{"formula": "Zn5Ni24MnO30", "sg": "C2/m, no. 12", "xc": "r2SCAN+U", "density [g/cm³]": 6.76, "energy above competing phases [meV/atom]": 23}
{"formula": "Sc7HfV7O28(CO4)", "sg": "Cm, no. 8", "xc": "r2SCAN", "density [g/cm³]": 4.17, "energy above competing phases [meV/atom]": 31, "cohesive energy [eV/atom]": 6.49}
{"formula": "BaSc2Se4", "sg": "Cmcm", "xc": "PBEsol", "density [g/cm³]": 5.17, "energy above competing phases [meV/atom]": 34}
{"formula": "KAlOS", "sg": "Cmce", "xc": "r2SCAN+rVV10", "density [g/cm³]": 2.26, "energy above competing phases [meV/atom]": 107, "cohesive energy [eV/atom]": 4.82}
{"formula": "hexagonal VB2", "xc": "r2SCAN", "density [g/cm³]": 5.18, "cohesive energy [eV/atom]": 6.46, "states at Fermi level [per eV per atom]": 0.394, "expt.": "density 5.05 g/cm³, cohesive energy 6.43 eV per atom (hexagonal, atomization energy from thermochemical data at 298 K)"}
{"formula": "AgCuZnSnO4", "sg": "I-4, no. 82", "xc": "r2SCAN+rVV10", "density [g/cm³]": 6.38, "energy above competing phases [meV/atom]": 315, "cohesive energy [eV/atom]": 4.02, "states at Fermi level [per eV per atom]": 0.29}
{"formula": "Mg3ZnTe4", "sg": "I-42m", "xc": "r2SCAN+rVV10", "density [g/cm³]": 4.20, "energy above competing phases [meV/atom]": 13, "cohesive energy [eV/atom]": 3.04}
{"formula": "KSc(C2O4)2·4H2O", "sg": "I41/a, no. 88", "xc": "r2SCAN", "density [g/cm³]": 2.07, "energy above competing phases [meV/atom]": 44, "cohesive energy [eV/atom]": 4.86}
{"formula": "Mg11Zn4TiS16", "sg": "Fmm2", "xc": "r2SCAN", "density [g/cm³]": 3.27, "energy above competing phases [meV/atom]": 110, "cohesive energy [eV/atom]": 3.79, "states at Fermi level [per eV per atom]": 0.11}
{"formula": "IrCu3", "sg": "Pmmn, no. 59", "xc": "r2SCAN", "density [g/cm³]": 12.82, "energy above competing phases [meV/atom]": 60, "cohesive energy [eV/atom]": 4.64, "states at Fermi level [per eV per atom]": 0.65}
{"formula": "TiTaReAg", "sg": "P4/nmm", "xc": "r2SCAN", "density [g/cm³]": 13.30, "energy above competing phases [meV/atom]": 6, "cohesive energy [eV/atom]": 6.05, "states at Fermi level [per eV per atom]": 0.34}
{"formula": "Ca5Ge2HI", "sg": "I4/mcm, no. 140", "xc": "r2SCAN", "density [g/cm³]": 3.20, "energy above competing phases [meV/atom]": 71, "cohesive energy [eV/atom]": 3.26}
{"formula": "Ag20Bi3TcF32", "sg": "I-4", "xc": "r2SCAN", "density [g/cm³]": 7.42, "energy above competing phases [meV/atom]": 44, "cohesive energy [eV/atom]": 3.30}
{"formula": "Hf3In2N2", "sg": "R-3m, no. 166", "xc": "r2SCAN", "density [g/cm³]": 11.49, "cohesive energy [eV/atom]": 5.90, "states at Fermi level [per eV per atom]": 0.515}
{"formula": "NaNi2O4", "sg": "P21/m, no. 11", "xc": "r2SCAN+U", "density [g/cm³]": 4.43, "energy above competing phases [meV/atom]": 10}
{"formula": "Ag3Hg(AsO4)Te", "sg": "P213, no. 198", "xc": "r2SCAN", "density [g/cm³]": 7.69, "cohesive energy [eV/atom]": 3.21}
{"formula": "orthorhombic ZnSnN2", "sg": "Pna21", "xc": "r2SCAN", "density [g/cm³]": 6.52, "energy above competing phases [meV/atom]": -69, "cohesive energy [eV/atom]": 3.64}
{"formula": "Ir9HgSn8Te2", "sg": "P-3m1, no. 164", "xc": "r2SCAN", "density [g/cm³]": 12.20, "cohesive energy [eV/atom]": 4.98, "states at Fermi level [per eV per atom]": 0.418}
{"formula": "RhAlGe", "sg": "F-43m, no. 216", "xc": "r2SCAN", "density [g/cm³]": 6.81, "energy above competing phases [meV/atom]": 243, "cohesive energy [eV/atom]": 4.84, "states at Fermi level [per eV per atom]": 0.47}
{"formula": "Sc2HfGe7Te12", "sg": "C2/m", "xc": "r2SCAN+rVV10", "density [g/cm³]": 6.10, "energy above competing phases [meV/atom]": 58, "cohesive energy [eV/atom]": 3.79}
{"formula": "ThPt12", "sg": "I4/mmm, no. 139", "xc": "PBEsol", "density [g/cm³]": 19.84, "states at Fermi level [per eV per atom]": 1.02}
{"formula": "DyAl3C3", "sg": "R3m, no. 160", "xc": "r2SCAN+rVV10", "density [g/cm³]": 5.30, "energy above competing phases [meV/atom]": 27}
{"formula": "Pt3Cd7", "sg": "I4/mmm", "xc": "r2SCAN", "density [g/cm³]": 10.26, "energy above competing phases [meV/atom]": 27, "cohesive energy [eV/atom]": 2.77, "states at Fermi level [per eV per atom]": 0.19}
{"formula": "Na4Sn3GeP4", "sg": "P3m1, no. 156", "xc": "r2SCAN+rVV10", "density [g/cm³]": 3.66, "cohesive energy [eV/atom]": 3.13}